DFT results

According to r²SCAN, substitutional N at the SiO2/Si(001) interface, Si site, abrupt interface model (1.69×10¹⁴ per cm²) (remark: another sort of site lies lower; energies inside the oxide are probably several eV too high; a lone dopant may differ; an idealized interface; this method failed its lab check) has an interface O-site substitution energy relative to the main interface site of -0.99 eV, an energy at the Si site in bulk SiO2 relative to the main interface site of 12.81 eV and an energy at the O site in bulk SiO2 relative to the main interface site of 0.13 eV.

According to r²SCAN, Sb_Si at the ScSi(010)/Si(001) interface (1.69×10¹⁴ per cm²) (remark: a lone dopant may differ; an idealized interface; this method failed its lab check) has a relative energy when substituting for Si in the bulk-like region of Si (main interface site = 0) of 1.07 eV, a substitutional impurity energy in the seventh atomic plane of silicon, referenced to the principal interface site of 1.08 eV, a dopant energy on the Si lattice site in the third Si atomic layer from the interface, relative to the primary interface site of 1.19 eV, an energy with respect to the main interfacial site when replacing Si in the first atomic layer of silicon of 0.00 eV, an energy on the Si site in the third ScSi atomic layer relative to the main interface site of 0.42 eV and an energy at the Si site in bulk ScSi relative to the main interface site of 0.33 eV.

At the HSE06 level, F as an interstitial at the interface of SiO2 on Si0.5Ge0.5(001) (1.62×10¹⁴ per cm²) (remark: another sort of site lies lower; energies inside the insulator are largely the cost of charging the slab; a lone dopant may differ; an idealized interface; this method failed its lab check) shows a relative energy of an interstitial in the bulk of Si0.5Ge0.5 (main interface site as zero) of 1.65 eV, an E(interstitial at interface) − E(main interface site) of 0.00 eV and an interface O-site substitution energy relative to the main interface site of -0.30 eV.

At the r²SCAN level, F_O substitutional defect at the interface between Au(001) and β-Ga2O3(100) (2.83×10¹⁴ per cm²) (remark: a lone dopant may differ; an idealized interface; this method failed its lab check on Si and Ge) shows a −E_seg for a dopant on the O site in bulk β-Ga2O3, with E_seg = E(main interface site) − E(bulk) of 0.96 eV, a relative energy of the substitutional impurity on the O site in the sixth atomic layer of β-Ga2O3, referenced to the main interface site of 0.88 eV, an energy of the impurity substituting for O in the fifth atomic layer of β-Ga2O3, relative to the main interface site of 0.68 eV, an energy relative to the main interface site (in place of O, in the third atomic layer of β-Ga2O3) of 0.33 eV and an E(X_O, first atomic layer of β-Ga2O3) − E(X, main interface site) of 0.00 eV.

According to r²SCAN, Cl interstitial at the 4H-SiC(0001)/SiO2 interface (1.74×10¹⁴ per cm²) (remark: a nearly equal site gives another shift; energies inside the oxide are probably several eV too high; an idealized interface; this method failed its lab check) has an interstitial impurity energy in bulk 4H-SiC relative to the main interface site of 5.77 eV, an E(interstitial at interface) − E(main interface site) of 0.00 eV and a relative energy of an interstitial in the bulk of SiO2 (main interface site as zero) of -2.20 eV.

According to r²SCAN, substitutional S on the Si site at the C49-TiSi2(131)/Si(111) interface (1.3×10¹⁴ per cm²) (remark: a lone dopant may differ; an idealized interface; this method failed its lab check) has a relative energy when substituting for Si in the bulk-like region of Si (main interface site = 0) of 2.09 eV, an energy at the substitutional site in the sixth Si atomic layer relative to the main interface site of 2.23 eV, a dopant energy on the Si lattice site in the third Si atomic layer from the interface, relative to the primary interface site of 1.03 eV, an energy with respect to the main interfacial site when replacing Si in the first atomic layer of silicon of 0.30 eV, a dopant energy at an Si lattice site in layer 1 of C49-TiSi2, with the main interface site as zero of 0.00 eV and an energy cost of moving the impurity from the main interface site to a substitutional Si site in the bulk of C49-TiSi2 of 1.81 eV.

According to r²SCAN, platinum substitution for erbium at the Er3Si5(11-21)/Si(001) interface (1.69×10¹⁴ per cm²) (remark: another sort of site lies lower; an idealized interface; this method failed its lab check) has a relative energy when substituting for Si in the bulk-like region of Si (main interface site = 0) of 1.25 eV, an energy on the Si site in the third Er3Si5 atomic layer relative to the main interface site of -0.80 eV, an interface Er-site substitution energy relative to the main interface site of 0.00 eV, an energy on the Er site in the third Er3Si5 atomic layer relative to the main interface site of 0.23 eV, an energy at the Si site in bulk Er3Si5 relative to the main interface site of -0.98 eV and an energy at the Er site in bulk Er3Si5 relative to the main interface site of 0.45 eV.

At the r²SCAN level, As in place of Si at the interface of GaP on Si(001) (1.69×10¹⁴ per cm²) shows a relative energy when substituting for Si in the bulk-like region of Si (main interface site = 0) of 0.11 eV, a substitutional impurity energy in the seventh atomic plane of silicon, referenced to the principal interface site of 0.11 eV, a dopant energy on the Si lattice site in the third Si atomic layer from the interface, relative to the primary interface site of 0.20 eV, an energy at the substitutional site in the second Si atomic layer relative to the main interface site of 0.00 eV and an energy with respect to the main interfacial site when replacing Si in the first atomic layer of silicon of 0.80 eV.

At the HSE06 level, Ge_Si at the ScSi(010)/Si(001) interface (1.69×10¹⁴ per cm²) (remark: an idealized interface; the same calculation in r2SCAN failed its lab check) shows a relative energy when substituting for Si in the bulk-like region of Si (main interface site = 0) of 0.14 eV, a dopant energy on the Si lattice site in the third Si atomic layer from the interface, relative to the primary interface site of 0.18 eV, an energy with respect to the main interfacial site when replacing Si in the first atomic layer of silicon of 0.00 eV, an energy on the Si site in the third ScSi atomic layer relative to the main interface site of 0.08 eV and an energy at the Si site in bulk ScSi relative to the main interface site of 0.08 eV.

At the r²SCAN level, the Be-for-Ga or Be-for-In substitution at the heterointerface of In0.25Ga0.75As on (001)-oriented GaAs (1.56×10¹⁴ per cm²) shows an energy at the Ga site in bulk In0.25Ga0.75As relative to the main interface site of 0.00 eV.

At the r²SCAN level, the Bi-for-As or Bi-for-P substitution at the heterointerface of In0.5Ga0.5As on (001)-oriented InP (1.43×10¹⁴ per cm²) shows an energy at the P site in bulk InP relative to the main interface site of 0.07 eV, an energy at the P site in the sixth atomic layer of InP relative to the main interface site of 0.07 eV, a site energy w.r.t. the main interface site (substituting for P, 4th InP atomic layer) of 0.07 eV, an E_rel (P site, InP atomic layer 2, main interface site = 0) of 0.03 eV, a relative energy when substituting for As in the first In0.5Ga0.5As atomic layer (main interface site = 0) of 0.00 eV and an energy at the As site in bulk In0.5Ga0.5As relative to the main interface site of -0.04 eV.

According to r²SCAN, phosphorus occupying Ge or Si lattice sites at the interface of Si0.5Ge0.5 on (111)-oriented silicon (1.95×10¹⁴ per cm²) (remark: the alloy is an ordered stand-in) has a relative energy when substituting for Si in the bulk-like region of Si (main interface site = 0) of 0.00 eV, an energy at the substitutional site in the sixth Si atomic layer relative to the main interface site of 0.00 eV, a dopant energy on the Si lattice site in the third Si atomic layer from the interface, relative to the primary interface site of 0.00 eV, an energy at the substitutional site in the second Si atomic layer relative to the main interface site of 0.01 eV, an energy with respect to the main interfacial site when replacing Si in the first atomic layer of silicon of 0.06 eV and an energy at the Si site in bulk Si0.5Ge0.5 relative to the main interface site of 0.17 eV.